Formula  Space group  Theory  Result
Ca2NiPdO6  R3  r2SCAN meta-GGA  formation energy -1.74 eV per atom
cubic V-Pd compound V3Pd  #221  DFT (PBEsol)  density of states within about 0.2 eV of the Fermi level 1.610 states/eV per atom; mean Fermi velocity 2.760 10⁵ m/s